How well do first-principles methods describe Gd3Co11B4 (P6/mmm)?

Net moment
- calculated, r²SCAN: 0.595 μB/atom
- measured: 0.605 μB (saturation moment per atom)
- measured: 0.633 μB (saturation moment per atom)